Simulation summary

Within r2SCAN+rVV10, a Ti atom (bonded to 4 F, and to 3 O of the surface) of intact adsorbed TiF4 on amorphous Al2O3 with 7.2 OH per nm² (coverage 0.90 per nm²) (remark: one small patch, and a learned potential made the glass; the surface is metastable, as it has a lower form; partly dissociated, with a bond stretched by over 18%; a bond of the surface opens) is found to have a Ti-F bond length (min) of 1.79 Å, a longest Ti–F bond length of 2.09 Å, a shortest adsorbate–surface Ti–O distance of 2.22 Å, a largest Ti(adsorbate)–O(surface) bond distance of 2.34 Å and a perpendicular height above the outermost heavy atom of the adsorbate-free substrate of 0.2 Å.